Simulation summary

Crystal, Space group, Method, Magnetic moment [μB per atom]
VBeCaN3, "P21, #4", HSE06, 0.00
zinc-blende CuCl, -, r²SCAN+U, 0.00